Simulation summary

trigonal NaEuGdF<sub>6</sub> in P3, trigonal by DFT (PBE) -> density 5.92 g/cm³, energy above competing phases -22 meV/atom, cohesive energy 5.22 eV/atom
monoclinic Rb<sub>2</sub>MgHfO<sub>4</sub> in P2/c, monoclinic by r2SCAN meta-GGA -> density 6.24 g/cm³, cohesive energy 5.28 eV/atom
monoclinic K<sub>2</sub>Pd<sub>3</sub>Se<sub>4</sub>S<sub>2</sub> in C2/m, monoclinic by r2SCAN meta-GGA -> density 4.99 g/cm³, energy above competing phases 35 meV/atom, cohesive energy 3.39 eV/atom
triclinic Bi<sub>2</sub>Ge<sub>2</sub>O<sub>7</sub> in P-1, triclinic by r2SCAN meta-GGA -> density 6.94 g/cm³, energy above competing phases 40 meV/atom, cohesive energy 4.52 eV/atom
monoclinic TaAsF<sub>8</sub> in P2<sub>1</sub>/m, monoclinic by r²SCAN+D4 -> density 4.54 g/cm³, energy above competing phases 33 meV/atom
orthorhombic CaSiP in Cmcm, orthorhombic by r2SCAN meta-GGA -> density 2.40 g/cm³, energy above competing phases 180 meV/atom, cohesive energy 4.12 eV/atom, states at Fermi level 0.20 per eV per atom
orthorhombic BiFeO<sub>3</sub> in Pna2<sub>1</sub>, orthorhombic by r2SCAN meta-GGA -> density 7.71 g/cm³, cohesive energy 4.57 eV/atom; vs experimental value: BiFeO3 (R3c): density 8.31 g/cm³ (polycrystal, pycnometer)
Na4SnO3 in Cc by DFT (PBE) -> density 3.10 g/cm³, cohesive energy 3.50 eV/atom
tetragonal PbBiTh<sub>4</sub>N<sub>4</sub> in P4/mmm, tetragonal by DFT (PBEsol) -> density 10.22 g/cm³, states at Fermi level 0.46 per eV per atom
orthorhombic Cu<sub>2</sub>MnO<sub>4</sub> in Imma, orthorhombic by r²SCAN+U -> density 5.79 g/cm³, energy above competing phases 16 meV/atom, states at Fermi level 0.15 per eV per atom
tetragonal Sr<sub>2</sub>NiO<sub>2</sub>Br<sub>2</sub> in I4/mmm, tetragonal by r²SCAN+U+rVV10 -> density 5.26 g/cm³, energy above competing phases 11 meV/atom
TiFeCo2 in P4/mmm by r2SCAN meta-GGA -> density 7.42 g/cm³, energy above competing phases 13 meV/atom, cohesive energy 5.00 eV/atom, states at Fermi level 0.34 per eV per atom
monoclinic Ac<sub>2</sub>NiVO<sub>6</sub> in C2/m, monoclinic by r²SCAN+U -> density 8.81 g/cm³, energy above competing phases -10 meV/atom
cubic Sr<sub>3</sub>Sm<sub>2</sub>Si<sub>3</sub>O<sub>12</sub> in Ia-3d, cubic by r2SCAN meta-GGA -> density 5.10 g/cm³, energy above competing phases 62 meV/atom
La4LuS4Cl in R-3m, no spin by r2SCAN meta-GGA -> density 6.15 g/cm³, cohesive energy 5.56 eV/atom, states at Fermi level 0.49 per eV per atom
tetragonal SrZnBr<sub>4</sub> in P-42<sub>1</sub>c, tetragonal by r²SCAN+rVV10 -> density 4.35 g/cm³, cohesive energy 3.28 eV/atom